Calculated properties

Crystal & Symmetry & Case & Method & Remark & Result \\
\hline
Ge$_{3}$Si & C2/m & -3% biaxial strain in the (001) plane, other dimensions held & PET-MAD-S 1.6 (machine-learned potential) & without LO-TO splitting & top zone-centre optical mode 505 cm-1 \\
AlCFe$_{3}$ & Pm$\bar{3}$m & on the lattice of Ti3AlC & PBE & - & theoretical energy band gap 0.0 eV \\